Computed values

According to rev-vdW-DF2//r2SCAN+rVV10, H2O adsorbed on AlN(10-10), with one OH on each top Al and one H on each top N (coverage 1.08 per nm², intact) (remark: not checked against measurements; the surface is metastable, as it has a lower form) has an adsorption energy E_ads (negative = exothermic) of -0.54 eV.
At the r²SCAN level, the V_Al–F complex in AlIr (Pm-3m, no. 221) (F with 8 Ir and 6 Al neighbors) (remark: not checked against measurements; the real crystal is probably full of vacancies, unlike this ideal one) shows a vacancy trapping energy of interstitial fluorine neglecting zero-point energy (positive when trapping is favorable) of 1.91 eV and an interstitial F–vacancy binding energy including zero-point energy (positive = attractive) of 1.94 eV.
At the HSE06 on r2SCAN geometries level, an O atom (bonded to 1 In, 1 Ga and 1 Zn; 3.05 Å from the defect) at an O vacancy (charge 0; the missing O was bonded to 2 Ga and 1 Zn; nearest metals Ga at 1.6 Å, Ga at 1.6 Å, Zn at 2.4 Å, Zn at 3.2 Å and Zn at 3.6 Å) in amorphous In-Ga-Zn-O (In:Ga:Zn = 1:1:2) (remark: such values missed their lab check; a learned potential made the glass) shows a C_Q(¹⁷O) of 5.44 MHz.
At the r2SCAN+rVV10 level, Mg-substituted ZnO in the zinc blende structure, with a Mg cation site fraction of 41.7% (σ = 0, single SQS configuration, Zn28Mg20O48) (remark: not checked against measurements) shows an a-axis length of 4.542 angstrom.
At the r2SCAN + harmonic transition-state theory level, migration of the O interstitial in AlTiN2 (I41/amd, no. 141) (at rest O takes a site of N and pushes that atom out, in the fastest direction, within the (001) plane, under 1 bar each of H2O and H2, as if the solution stayed dilute and no compound formed) (remark: not checked against measurements) shows a common logarithm of the permeability coefficient in atoms per metre per second at 100 °C of -50.2, a common logarithm of the permeability coefficient in atoms per metre per second at 400 °C of -19.0 and a common logarithm of the permeability coefficient in atoms per metre per second at 800 °C of -4.4.
According to LAK on r2SCAN geometries, an O atom (bonded to 2 In and 1 Zn; 3.38 Å from the defect) at interstitial H (charge -1; as a hydroxyl; nearest metals In at 2.5 Å, In at 2.6 Å, In at 2.6 Å, In at 2.7 Å and Zn at 3.4 Å) in amorphous In-Ga-Zn-O (In:Ga:Zn = 5:1:3) (remark: such values missed their lab check; a learned potential made the glass; it may ionize in a larger cell; metals trap two of the electrons, and in HSE06 such forms are almost never as stable as charge +1; includes a lasting rearrangement of the glass) has a C_Q(¹⁷O) of 5.68 MHz.
According to r²SCAN, a Ga atom (bonded to 5 O; 3.44 Å from the defect) at interstitial H (charge -1; as H on metal; nearest metals Ga at 1.5 Å, Ga at 1.9 Å, Ga at 2.9 Å, Ga at 3.2 Å and Ga at 3.3 Å) in Ga2O3 in the amorphous phase (remark: such values missed their lab check; a learned potential made the glass; usually not the lowest form at this charge) has a gallium-71 quadrupolar coupling C_Q of 10.7 MHz and a η (EFG) of 0.74.
According to rev-vdW-DF2, the step in which adsorbed Rh(CH2CHCH2)2 and adsorbed H react to give adsorbed Rh(CH2CHCH2) and adsorbed CH3CHCH2 on Rh(111) (remark: this method puts whole depositions too far uphill) has a reaction energy with each species adsorbed separately of 0.20 eV.
At the RPBE//rev-vdW-DF2 level, AlFI(ads) → AlI(ads) + F(ads) on CoAl(110) with mixed Al/Co termination (remark: this method puts whole depositions too far uphill; a bond is so stretched that an adsorbate may be little more than its pieces) shows a reaction energy with each species adsorbed separately of 1.19 eV.
At the PBE0-D3(BJ)/SMD//B3LYP-D4 with 12 explicit outer waters level, the reaction of the [Cu(H2O)4]⁺ cation with the C4H5NO4²⁻ dianion in water to produce [Cu(C4H5NO4)(H2O)]⁻ plus 3 H2O (ligand, in any protonation state: iminodiacetate) (remark: the same calculation in ωB97M-V/SMD missed its lab check; the method's mean absolute error on like measurements is 2.2 log units; a structure keeps a stray imaginary mode) shows a log stability constant (log₁₀ K) at 25 °C of 7.2.
According to r²SCAN, an In atom (bonded to 6 O at 2.08 to 2.50 Å) in amorphous In-Zn oxide (In:Zn = 1:1) (defect-free, quenched sample 2) (remark: such values missed their lab check, which had only other elements; a learned potential made the glass) has a C_Q (e²qQ/h) of ¹¹⁵In of -250 MHz and a η (EFG) of 0.85.
At the r2SCAN-D4/SMD//B3LYP-D4 with no outer waters level, the aqueous half-reaction [PtCl2(OH)2(H2O)2] + 2 H⁺ + 2 e⁻ ⇌ [PtCl2(H2O)2] + 2 H2O (remark: the same calculation in ωB97M-V/SMD missed its lab check; the method's mean absolute error on like measurements is 0.26 V) shows an E° vs SHE of 0.90 V.
At the r2SCAN-D4/SMD//B3LYP-D4 level, the solution-phase Si-Si bond oxidation of Si(SiH3)2F-SiH3 (Si cluster model, oxidizer: H2O2, solvent: water) (multistep oxidation in 1 M etchant with 3 extra explicit solvent waters) (remark: this method missed its lab check) shows a ΔGRC relative to isolated reactants (T = 25 °C) of 28.8 kJ/mol, a free energy ΔG of the reaction intermediate referenced to infinitely separated reactants (adduct, 25 °C) of 41.5 kJ/mol, a TS2 free energy relative to the sum of the isolated reactants (Si-O forms as Si-Si and O-O break with H transfer, T = 25 °C) of 39.8 kJ/mol and a relative Gibbs energy of the post-reaction complex (25 °C, separated reactants as zero) of -484.3 kJ/mol.
According to transition-state theory on r2SCAN+rVV10, the reaction C4H9S* + H2O → BuSH + OH* at a full inhibitor layer of butanethiol (bound by BuSH → C4H9S* + ½ H2; 5.9 per nm²) on bare molybdenum(110) (1.54 nm² periodic slab, gas held at 10 Pa) (remark: this method missed its lab check on layers' densities and losses; a higher saddle may lie on the way) has a decadic logarithm of the reverse reaction rate constant, k in s⁻¹, at 250 °C of 11.5 and a log10 of the reactive sticking probability at 250 °C of -13.0.
At the r2SCAN+rVV10//rev-vdW-DF2 level, the reaction Sc(Cp)* + H* → Sc* + CpH* on Sc/Si-terminated ScSi(010) (axes c < a < b) (remark: this method puts whole depositions too far uphill; the program warned about an electronic state) shows a reaction energy with each species adsorbed separately of 2.08 eV.
According to LDA on r2SCAN+rVV10 geometries, a free-standing (001) film of 8 cation layers cut from rutile (P42/mnm) SnO2 (bare) (remark: not checked against measurements) has a surface energy σ (mean of both faces) of 2.23 J m-2, a relative energy with respect to the bulk rutile phase (P42/mnm) of 782.9 meV per cation and a magnitude of the vacuum-level step across the film of 0.00 eV.